{"compound": "TiSnSe2", "space_group": "P6_3/mmc", "method": "DFT (r2SCAN)", "barycentre of the filled part of the Se 4p band referenced to the Fermi energy [eV]": -3.32}
{"compound": "B1 gadolinium arsenide", "method": "r2SCAN+rVV10", "barycentre of the filled part of the As 4p band referenced to the Fermi energy [eV]": -2.09}
{"compound": "Sn2TeSe2", "space_group": "Immm", "method": "r2SCAN+rVV10", "barycentre of the filled part of the Te 5p band referenced to the Fermi energy [eV]": -2.26, "Se 4p orbital occupancy per atom": 4.4, "barycentre of the filled part of the Se 4p band referenced to the Fermi energy [eV]": -3.14}
{"compound": "Ag2GaSnTe4", "space_group": "Fmm2", "method": "r2SCAN+rVV10", "barycentre of the filled part of the Sn 5s band referenced to the Fermi energy [eV]": -7.20, "Sn 5p orbital occupancy per atom": 2.0, "Te 5s orbital occupancy per atom": 1.7, "barycentre of the filled part of the Te 5s band referenced to the Fermi energy [eV]": -11.70, "Te 5p orbital occupancy per atom": 4.4, "barycentre of the filled part of the Te 5p band referenced to the Fermi energy [eV]": -3.07}
{"compound": "Pb6Sb2AsI3", "space_group": "C2/m", "method": "r2SCAN+rVV10", "barycentre of the filled part of the Sb 5p band referenced to the Fermi energy [eV]": -2.69, "As 4s orbital occupancy per atom": 1.6, "barycentre of the filled part of the As 4s band referenced to the Fermi energy [eV]": -11.09, "As 4p orbital occupancy per atom": 3.7, "barycentre of the filled part of the As 4p band referenced to the Fermi energy [eV]": -3.02, "I 5p orbital occupancy per atom": 5.2}
{"compound": "Ca2InSbAs", "space_group": "P2_1/m", "method": "r2SCAN+rVV10", "barycentre of the filled part of the Sb 5p band referenced to the Fermi energy [eV]": -2.59, "As 4s orbital occupancy per atom": 1.7, "barycentre of the filled part of the As 4s band referenced to the Fermi energy [eV]": -11.04, "As 4p orbital occupancy per atom": 4.6, "barycentre of the filled part of the As 4p band referenced to the Fermi energy [eV]": -2.75}
{"compound": "La4BiTe3", "space_group": "R-3m", "method": "r2SCAN+rVV10", "barycentre of the filled part of the Bi 6p band referenced to the Fermi energy [eV]": -2.35, "Te 5s orbital occupancy per atom": 1.6, "barycentre of the filled part of the Te 5s band referenced to the Fermi energy [eV]": -12.23, "Te 5p orbital occupancy per atom": 4.4, "barycentre of the filled part of the Te 5p band referenced to the Fermi energy [eV]": -4.00}
{"compound": "Sn2TaS2", "space_group": "P6_3/mmc", "method": "r2SCAN+rVV10", "barycentre of the filled part of the S 3p band referenced to the Fermi energy [eV]": -3.54}
{"compound": "Hg3GaBr", "space_group": "C2", "method": "r2SCAN+rVV10", "barycentre of the filled part of the Br 4p band referenced to the Fermi energy [eV]": -3.47}
{"compound": "Cs2Ce4Cu4S9", "space_group": "C2/m", "method": "DFT (r2SCAN)", "barycentre of the filled part of the Cu 3d band referenced to the Fermi energy [eV]": -2.71, "S 3p orbital occupancy per atom": 4.8, "barycentre of the filled part of the S 3p band referenced to the Fermi energy [eV]": -3.80}
{"compound": "AgSb4Te7", "space_group": "P-3m1", "method": "r2SCAN+rVV10", "barycentre of the filled part of the Te 5s band referenced to the Fermi energy [eV]": -11.19, "Te 5p orbital occupancy per atom": 4.3, "barycentre of the filled part of the Te 5p band referenced to the Fermi energy [eV]": -2.73}
{"compound": "La2SnBi4", "space_group": "I4/mmm", "method": "r2SCAN+rVV10", "barycentre of the filled part of the Sn 5p band referenced to the Fermi energy [eV]": -2.61, "Bi 6s orbital occupancy per atom": 1.7, "barycentre of the filled part of the Bi 6s band referenced to the Fermi energy [eV]": -10.88, "Bi 6p orbital occupancy per atom": 3.2, "barycentre of the filled part of the Bi 6p band referenced to the Fermi energy [eV]": -2.49}
{"compound": "Y6BiSb5", "space_group": "C2/m", "method": "r2SCAN+rVV10", "barycentre of the filled part of the Sb 5s band referenced to the Fermi energy [eV]": -9.16, "Sb 5p orbital occupancy per atom": 3.9, "barycentre of the filled part of the Sb 5p band referenced to the Fermi energy [eV]": -2.30}
{"compound": "Ge3Te4", "space_group": "R-3m", "method": "r2SCAN+rVV10", "barycentre of the filled part of the Te 5p band referenced to the Fermi energy [eV]": -2.82}
{"compound": "La3Cd2As6", "space_group": "C2/m", "method": "DFT (r2SCAN)", "barycentre of the filled part of the As 4s band referenced to the Fermi energy [eV]": -10.52, "As 4p orbital occupancy per atom": 3.7, "barycentre of the filled part of the As 4p band referenced to the Fermi energy [eV]": -2.50}
{"compound": "CaLa2CBi", "space_group": "P4/mmm", "method": "r2SCAN+rVV10", "barycentre of the filled part of the Bi 6s band referenced to the Fermi energy [eV]": -11.27, "Bi 6p orbital occupancy per atom": 3.9, "barycentre of the filled part of the Bi 6p band referenced to the Fermi energy [eV]": -2.87}
{"compound": "Y4Bi2SbSe", "space_group": "P2/m", "method": "r2SCAN+rVV10", "barycentre of the filled part of the Sb 5s band referenced to the Fermi energy [eV]": -9.91, "Sb 5p orbital occupancy per atom": 3.9, "barycentre of the filled part of the Sb 5p band referenced to the Fermi energy [eV]": -3.02, "Se 4p orbital occupancy per atom": 4.7, "barycentre of the filled part of the Se 4p band referenced to the Fermi energy [eV]": -4.81}
{"compound": "Cu2GaTeS2", "space_group": "Cc", "method": "DFT (r2SCAN)", "barycentre of the filled part of the Te 5s band referenced to the Fermi energy [eV]": -11.28, "Te 5p orbital occupancy per atom": 4.4, "barycentre of the filled part of the Te 5p band referenced to the Fermi energy [eV]": -2.82, "S 3p orbital occupancy per atom": 4.8, "barycentre of the filled part of the S 3p band referenced to the Fermi energy [eV]": -3.75}
{"compound": "La4GeP2S", "space_group": "P2/m", "method": "r2SCAN+rVV10", "barycentre of the filled part of the Ge 4p band referenced to the Fermi energy [eV]": -0.86, "P 3p orbital occupancy per atom": 3.9, "barycentre of the filled part of the P 3p band referenced to the Fermi energy [eV]": -2.04, "S 3p orbital occupancy per atom": 4.7, "barycentre of the filled part of the S 3p band referenced to the Fermi energy [eV]": -3.71}
{"compound": "TiTa2VC4", "space_group": "P2/m", "method": "DFT (r2SCAN)", "barycentre of the filled part of the C 2p band referenced to the Fermi energy [eV]": -4.41}
{"compound": "La3PSe2", "space_group": "C2/m", "method": "r2SCAN+rVV10", "barycentre of the filled part of the Se 4p band referenced to the Fermi energy [eV]": -4.25}
{"compound": "GdNi4As2", "space_group": "P4_2/mnm", "method": "DFT (r2SCAN)", "barycentre of the filled part of the As 4s band referenced to the Fermi energy [eV]": -12.37, "As 4p orbital occupancy per atom": 3.8, "barycentre of the filled part of the As 4p band referenced to the Fermi energy [eV]": -4.66}
{"compound": "CsAgPaTe4", "space_group": "P21/m", "method": "r2SCAN+rVV10", "barycentre of the filled part of the Pa 5f band referenced to the Fermi energy [eV]": -1.53, "Te 5s orbital occupancy per atom": 1.8, "barycentre of the filled part of the Te 5s band referenced to the Fermi energy [eV]": -11.26, "Te 5p orbital occupancy per atom": 4.4, "barycentre of the filled part of the Te 5p band referenced to the Fermi energy [eV]": -2.72}
{"compound": "KCuPuTeS2", "space_group": "P2_1/m", "method": "r2SCAN+rVV10", "barycentre of the filled part of the Pu 5f band referenced to the Fermi energy [eV]": -1.48, "Te 5s orbital occupancy per atom": 1.8, "barycentre of the filled part of the Te 5s band referenced to the Fermi energy [eV]": -10.96, "Te 5p orbital occupancy per atom": 4.6, "barycentre of the filled part of the Te 5p band referenced to the Fermi energy [eV]": -2.38, "S 3p orbital occupancy per atom": 4.6}
{"compound": "In3Te4", "space_group": "R-3m", "method": "r2SCAN+rVV10", "barycentre of the filled part of the Te 5p band referenced to the Fermi energy [eV]": -2.75}
{"compound": "Ag4SbSe4", "space_group": "C2/m", "method": "r2SCAN+rVV10", "barycentre of the filled part of the Se 4p band referenced to the Fermi energy [eV]": -3.07}
{"compound": "TbNi4As2", "space_group": "P4_2/mnm", "method": "DFT (r2SCAN)", "barycentre of the filled part of the As 4p band referenced to the Fermi energy [eV]": -4.74}
{"compound": "Cu13MoSi3S16", "space_group": "P-43n", "method": "DFT (r2SCAN)", "barycentre of the filled part of the S 3p band referenced to the Fermi energy [eV]": -4.23}
{"compound": "ordered Ba0.5Ca0.5LaSe2", "space_group": "P2/m", "method": "r2SCAN+rVV10", "barycentre of the filled part of the Se 4p band referenced to the Fermi energy [eV]": -4.14}
{"compound": "Sr4GaSb4", "space_group": "P4_2/nmc", "method": "r2SCAN+rVV10", "barycentre of the filled part of the Sb 5p band referenced to the Fermi energy [eV]": -1.26}
{"compound": "Cu2AlSeS2", "space_group": "Cc", "method": "DFT (r2SCAN)", "barycentre of the filled part of the S 3p band referenced to the Fermi energy [eV]": -3.74}
{"compound": "CsPb2HgBr8", "space_group": "P-1", "method": "r2SCAN+rVV10", "barycentre of the filled part of the Hg 5d band referenced to the Fermi energy [eV]": -6.22, "Br 4p orbital occupancy per atom": 5.4, "barycentre of the filled part of the Br 4p band referenced to the Fermi energy [eV]": -2.11}